First-principles data

harmonic transition-state theory on optB88-vdW//rev-vdW-DF2 run on Hf(HI)NI3* dissociation into HfNI3* and HI* on the Hf/N-terminated HfN(100) surface (remark: the same calculation in rev-vdW-DF2 missed its lab check on barriers; freeing the products takes more than this barrier; only an estimate, as no saddle converged; a reactant or product has no intact minimum) finished: log10 of the forward rate constant in s⁻¹ (200 °C) = 9.5, log10 of the forward rate constant in s⁻¹ (300 °C) = 10.0, log10 of the forward rate constant in s⁻¹ (400 °C) = 10.4
harmonic transition-state theory on rev-vdW-DF2 run on the reaction HI* → H* + I* on Si-terminated CoSi2(111) (remark: this method missed its lab check on barriers; probably too high; no saddle, as the path falls straight to the products) finished: log10 of the forward rate constant in s⁻¹ (200 °C) = 13.0, log10 of the forward rate constant in s⁻¹ (300 °C) = 13.1, log10 of the forward rate constant in s⁻¹ (400 °C) = 13.1, log10 of the backward rate constant in s⁻¹ (300 °C, per site at unit coverages) = 1.3, log10 of the reaction probability per collision from the gas (300 °C) = -0.1
harmonic transition-state theory on optB88-vdW//rev-vdW-DF2 run on surface reaction CCCCC* → CCC* + C2* on θ-phase CuAl2(101) (Al/Cu termination) (remark: the same calculation in rev-vdW-DF2 missed its lab check on barriers; the surface itself rearranges) finished: log10 of the forward rate constant in s⁻¹ (200 °C) = -3.3, log10 of the forward rate constant in s⁻¹ (300 °C) = -0.4, log10 of the forward rate constant in s⁻¹ (400 °C) = 1.6, log10 of the backward rate constant in s⁻¹ (300 °C, per site at unit coverages) = 1.1
harmonic transition-state theory on RPBE//rev-vdW-DF2 run on dissociation of adsorbed RuH2(PF3)4 into adsorbed RuH(PF3)4 and H on O-precovered Ru(0001) (7.5 O atoms per nm²), 1.59 nm² of surface per periodic cell (remark: an adsorbed state may be short-lived; it may split as it lands; may be too fast, as any rise to the separated fragments isn't counted; the reactant is unbound in this method, so this means little) finished: log10 of the forward rate constant in s⁻¹ (200 °C) = 6.5, log10 of the forward rate constant in s⁻¹ (300 °C) = 7.7, log10 of the forward rate constant in s⁻¹ (400 °C) = 8.4
harmonic transition-state theory on r2SCAN+rVV10//rev-vdW-DF2 run on the reaction ZrCpCl3* + AlCl2* → ZrCpCl2* + AlCl3* on Al-terminated D023-ZrAl3(110) (remark: the same calculation in rev-vdW-DF2 missed its lab check on barriers; no saddle was found on the path) finished: log10 of the forward rate constant in s⁻¹ (200 °C, per site at unit coverages) = 11.9, log10 of the forward rate constant in s⁻¹ (300 °C, per site at unit coverages) = 12.1, log10 of the forward rate constant in s⁻¹ (400 °C, per site at unit coverages) = 12.3, log10 of the backward rate constant in s⁻¹ (300 °C, per site at unit coverages) = 7.5
harmonic transition-state theory on RPBE//rev-vdW-DF2 run on reaction Rh(cyclo[CH2CH2CHCHCH2CHCHCH])(EtCp)* → Rh(EtCp)* + cyclo[CH2CH2CHCHCH2CHCHCH]* on Rh(111) (remark: an adsorbate's ring lies on the surface, and has nearly left its metal; DFT didn't follow the whole path) finished: log10 of the forward rate constant in s⁻¹ (200 °C) = 0.1, log10 of the forward rate constant in s⁻¹ (300 °C) = 2.3, log10 of the forward rate constant in s⁻¹ (400 °C) = 3.9
harmonic transition-state theory on RPBE//rev-vdW-DF2 run on reaction Ru(acac)2(CO)2* → Ru(acac)2(CO)* + CO* on Ru/Si-terminated CsCl-type RuSi(110), acac: acetylacetonate (remark: the reactant is unbound in this method, so this means little) finished: log10 of the forward rate constant in s⁻¹ (200 °C) = 11.6, log10 of the forward rate constant in s⁻¹ (300 °C) = 12.0, log10 of the forward rate constant in s⁻¹ (400 °C) = 12.3
harmonic transition-state theory on RPBE//rev-vdW-DF2 run on CHCHCCH(a) → CHCCHC(a) + H(a) on the Ir(100) facet finished: log10 of the forward rate constant in s⁻¹ (200 °C) = 5.0, log10 of the forward rate constant in s⁻¹ (300 °C) = 6.5, log10 of the forward rate constant in s⁻¹ (400 °C) = 7.5, log10 of the backward rate constant in s⁻¹ (300 °C, per site at unit coverages) = 7.1
harmonic transition-state theory on RPBE//rev-vdW-DF2 run on cleavage of hydrogen from surface-bound CHCHCCHCH, with CHCHCCHC and H both staying adsorbed, on NiAl(100) terminated by aluminum finished: log10 of the forward rate constant in s⁻¹ (200 °C) = -9.5, log10 of the forward rate constant in s⁻¹ (300 °C) = -5.5, log10 of the forward rate constant in s⁻¹ (400 °C) = -2.7, log10 of the backward rate constant in s⁻¹ (300 °C, per site at unit coverages) = 2.0
harmonic transition-state theory on r2SCAN+rVV10//rev-vdW-DF2 run on RuF5* dissociation into RuF4* and F* on Al-terminated RuAl(100) with 22.3 preadsorbed Ru atoms per nm², 1.07 nm² cell (remark: the same calculation in rev-vdW-DF2 missed its lab check on clean surfaces' barriers; the layer rearranges into a lower form than its reference; an adsorbed state may be short-lived; it may split as it lands; the layer has a lower arrangement that the search missed; may include the slab's own magnetism; counts from the reactant's rearranged layer; the layer is metastable; may be too fast, as any rise to the separated fragments isn't counted; further bonds break past the saddle) finished: log10 of the forward rate constant in s⁻¹ (200 °C) = 3.7, log10 of the forward rate constant in s⁻¹ (300 °C) = 5.4, log10 of the forward rate constant in s⁻¹ (400 °C) = 6.5
harmonic transition-state theory on RPBE//rev-vdW-DF2 run on surface reaction SiH2I2_ad → SiHI2_ad + H_ad on Si-terminated NbSi2(10-12) in the presence of 6.5 coadsorbed Br per nm², 1.53 nm² of surface per periodic cell (remark: the surface itself rearranges; the layer rearranges into a higher form than its reference, and a lower one may exist; the barrier may be far too high, as the top wasn't joined to the reactant; no saddle, as the path falls straight to the products; the reactant is unbound in this method, so this means little) finished: log10 of the forward rate constant in s⁻¹ (200 °C) = -10.1, log10 of the forward rate constant in s⁻¹ (300 °C) = -6.1, log10 of the forward rate constant in s⁻¹ (400 °C) = -3.4
harmonic transition-state theory on rev-vdW-DF2 run on TiI4* → TiI3* + I* step on Al-terminated Al3Ti(110) at a C2H5 precoverage of 5.7 nm⁻², 1.4 nm² of surface per periodic cell (remark: this method missed its lab check on clean surfaces' barriers; the saddle has no imaginary mode on a rigid slab; the program warned about an electronic state; the layer rearranges into a higher form than its reference, and a lower one may exist; may be too fast, as any rise to the separated fragments isn't counted) finished: log10 of the forward rate constant in s⁻¹ (200 °C) = 1.5, log10 of the forward rate constant in s⁻¹ (300 °C) = 3.4, log10 of the forward rate constant in s⁻¹ (400 °C) = 4.7, log10 of the reaction probability per collision from the gas (300 °C, if the layer doesn't block it) = -10.1
harmonic transition-state theory on r2SCAN+rVV10//rev-vdW-DF2 run on Si2Cl6* → 2 SiCl3* on Si-terminated tetragonal MoSi2(112) with 4.8 I/nm² preadsorbed, 1.24 nm² of surface per periodic cell (remark: the same calculation in rev-vdW-DF2 missed its lab check on clean surfaces' barriers; the barrier may be too high, as the path starts above the reactants' lowest state; the surface itself rearranges; the layer rearranges into a higher form than its reference, and a lower one may exist; may be too fast, as any rise to the separated fragments isn't counted) finished: log10 of the forward rate constant in s⁻¹ (200 °C) = -18.8, log10 of the forward rate constant in s⁻¹ (300 °C) = -13.4, log10 of the forward rate constant in s⁻¹ (400 °C) = -9.7, log10 of the reaction probability per collision from the gas (300 °C, if the layer doesn't block it) = -26.9
harmonic transition-state theory on RPBE//rev-vdW-DF2 run on the reaction MoO2(acac)2* → MoO(acac)2* + O* on Mo(111), acac: acetylacetonate (remark: only an estimate, as no saddle converged) finished: log10 of the forward rate constant in s⁻¹ (200 °C) = 7.2, log10 of the forward rate constant in s⁻¹ (300 °C) = 8.3, log10 of the forward rate constant in s⁻¹ (400 °C) = 9.0, log10 of the backward rate constant in s⁻¹ (300 °C, per site at unit coverages) = 4.4, log10 of the reaction probability per collision from the gas (300 °C) = 0.0
harmonic transition-state theory on optB88-vdW//rev-vdW-DF2 run on reaction HfCp2Cl2* + Si* → HfCp2Cl* + SiCl* on Si-terminated HfSi(210) (axes b < c < a) (remark: the same calculation in rev-vdW-DF2 missed its lab check on barriers; only an estimate, as no saddle converged) finished: log10 of the forward rate constant in s⁻¹ (200 °C, per site at unit coverages) = 5.7, log10 of the forward rate constant in s⁻¹ (300 °C, per site at unit coverages) = 6.8, log10 of the forward rate constant in s⁻¹ (400 °C, per site at unit coverages) = 7.6, log10 of the backward rate constant in s⁻¹ (300 °C, per site at unit coverages) = 11.4
harmonic transition-state theory on rev-vdW-DF2 run on cleavage of iodine from surface-bound SiFI, with SiF and I both staying adsorbed, on Mo5Si3(110) terminated by silicon (remark: this method missed its lab check on barriers) finished: log10 of the forward rate constant in s⁻¹ (200 °C) = 9.5, log10 of the forward rate constant in s⁻¹ (300 °C) = 10.0, log10 of the forward rate constant in s⁻¹ (400 °C) = 10.4, log10 of the backward rate constant in s⁻¹ (300 °C, per site at unit coverages) = 4.9
harmonic transition-state theory on rev-vdW-DF2 run on CH2NH2(ads) → CHNH2(ads) + H(ads) on NiSi(010) (Ni/Si termination, b < a < c) (remark: this method missed its lab check on barriers) finished: log10 of the forward rate constant in s⁻¹ (200 °C) = 0.3, log10 of the forward rate constant in s⁻¹ (300 °C) = 2.7, log10 of the forward rate constant in s⁻¹ (400 °C) = 4.4, log10 of the backward rate constant in s⁻¹ (300 °C, per site at unit coverages) = 4.4
harmonic transition-state theory on r2SCAN+rVV10//rev-vdW-DF2 run on reaction Ni(iPr-amd)* → Ni* + iPr-amd* on Al-terminated Ni2Al3(10-11), iPr-amd: N,N'-diisopropylacetamidinate (remark: the same calculation in rev-vdW-DF2 missed its lab check on barriers) finished: log10 of the forward rate constant in s⁻¹ (200 °C) = -0.2, log10 of the forward rate constant in s⁻¹ (300 °C) = 2.1, log10 of the forward rate constant in s⁻¹ (400 °C) = 3.8, log10 of the backward rate constant in s⁻¹ (300 °C, per site at unit coverages) = 1.9
harmonic transition-state theory on rev-vdW-DF2 run on Al(C2H5)3(ads) → Al(C2H5)2(ads) + C2H5(ads) on Al3Ta(110) (Al termination, I precoverage 5.0 nm⁻²), 1.4 nm² of surface per periodic cell (remark: this method missed its lab check on clean surfaces' barriers; an adsorbed state may be short-lived; the saddle has no imaginary mode on a rigid slab; may be too fast, as any rise to the separated fragments isn't counted) finished: log10 of the forward rate constant in s⁻¹ (200 °C) = 10.3, log10 of the forward rate constant in s⁻¹ (300 °C) = 10.4, log10 of the forward rate constant in s⁻¹ (400 °C) = 10.5
harmonic transition-state theory on rev-vdW-DF2 run on the reaction CH3C(C)(CH3)NH2* → CH3C(C)CH3* + NH2* on W(110) (remark: this method missed its lab check on barriers) finished: log10 of the forward rate constant in s⁻¹ (200 °C) = 5.5, log10 of the forward rate constant in s⁻¹ (300 °C) = 6.9, log10 of the forward rate constant in s⁻¹ (400 °C) = 7.9, log10 of the backward rate constant in s⁻¹ (300 °C, per site at unit coverages) = 0.3
harmonic transition-state theory on optB88-vdW//rev-vdW-DF2 run on the reaction Co(CO)3(NO)* → Co(CO)3* + NO* on Co/Si-terminated CoSi(100) precovered with 2.6 N(CH3)2 per nm², 1.17 nm² cell (remark: the same calculation in rev-vdW-DF2 missed its lab check on clean surfaces' barriers; a pose with a barely broken bond is lower; an adsorbed state may be short-lived; it may split as it lands; the layer rearranges into a higher form than its reference, and a lower one may exist; no saddle, as the path falls straight to the products; may be too fast, as any rise to the separated fragments isn't counted) finished: log10 of the forward rate constant in s⁻¹ (200 °C) = 13.0, log10 of the forward rate constant in s⁻¹ (300 °C) = 13.1, log10 of the forward rate constant in s⁻¹ (400 °C) = 13.1
harmonic transition-state theory on RPBE//rev-vdW-DF2 run on SiH3Cl* → SiH2Cl* + H* step on IrSi(011) with Si termination, axes b < a < c, and 5.1 F per nm² preadsorbed, 1.57 nm² of surface per periodic cell (remark: it may split as it lands; the reactant is unbound in this method, so this means little) finished: log10 of the forward rate constant in s⁻¹ (200 °C) = 10.1, log10 of the forward rate constant in s⁻¹ (300 °C) = 10.4, log10 of the forward rate constant in s⁻¹ (400 °C) = 10.7
harmonic transition-state theory on r2SCAN+rVV10//rev-vdW-DF2 run on the reaction SiH2I2* → SiHI2* + H* on Si-terminated Mo3Si(110) precovered with 8.9 Cl per nm², 1.35 nm² cell (remark: the same calculation in rev-vdW-DF2 missed its lab check on clean surfaces' barriers; it may split as it lands; the barrier may be too high, as the path starts above the reactants' lowest state; the surface itself rearranges; the layer rearranges into a higher form than its reference, and a lower one may exist) finished: log10 of the forward rate constant in s⁻¹ (200 °C) = -16.2, log10 of the forward rate constant in s⁻¹ (300 °C) = -11.3, log10 of the forward rate constant in s⁻¹ (400 °C) = -7.9
harmonic transition-state theory on RPBE//rev-vdW-DF2 run on the reaction Ni(CH2CHCH2)(Cp)* → Ni(CH2CCH2)(Cp)* + H* on Ni-terminated δ-Ni2Si(100) (axes b < a < c) precovered with 2.9 N(CH3)2 per nm², 1.05 nm² cell (remark: the layer rearranges into a higher form than its reference, and a lower one may exist; an adsorbate's ring lies on the surface, and has nearly left its metal; may be too fast, as any rise to the separated fragments isn't counted; the reactant is unbound in this method, so this means little) finished: log10 of the forward rate constant in s⁻¹ (200 °C) = 1.4, log10 of the forward rate constant in s⁻¹ (300 °C) = 3.6, log10 of the forward rate constant in s⁻¹ (400 °C) = 5.1
harmonic transition-state theory on rev-vdW-DF2 run on SiH3SiH* dissociation into SiH3* and SiH* on the Si/Ti-terminated Ti5Si3(0001) surface (remark: this method missed its lab check on barriers; the program warned about an electronic state; an earlier saddle may be higher) finished: log10 of the forward rate constant in s⁻¹ (200 °C) = 10.1, log10 of the forward rate constant in s⁻¹ (300 °C) = 10.5, log10 of the forward rate constant in s⁻¹ (400 °C) = 10.7, log10 of the backward rate constant in s⁻¹ (300 °C, per site at unit coverages) = 0.8
harmonic transition-state theory on rev-vdW-DF2 run on splitting of adsorbed cod into adsorbed cyclo[CH2CH2CHCHCH2CHCHCH] and adsorbed H on Pt(111), cod: 1,5-cyclooctadiene (remark: this method missed its lab check on barriers) finished: log10 of the forward rate constant in s⁻¹ (200 °C) = 7.5, log10 of the forward rate constant in s⁻¹ (300 °C) = 8.5, log10 of the forward rate constant in s⁻¹ (400 °C) = 9.3, log10 of the backward rate constant in s⁻¹ (300 °C, per site at unit coverages) = 4.4, log10 of the reaction probability per collision from the gas (300 °C) = 0.0
harmonic transition-state theory on r2SCAN+rVV10//rev-vdW-DF2 run on CH2CHCH2O + O → CH2CHCHO + OH reaction with all species adsorbed on Ni(111) (remark: the same calculation in rev-vdW-DF2 missed its lab check on barriers) finished: log10 of the forward rate constant in s⁻¹ (200 °C, per site at unit coverages) = 0.2, log10 of the forward rate constant in s⁻¹ (300 °C, per site at unit coverages) = 2.4, log10 of the forward rate constant in s⁻¹ (400 °C, per site at unit coverages) = 4.1, log10 of the backward rate constant in s⁻¹ (300 °C, per site at unit coverages) = -0.4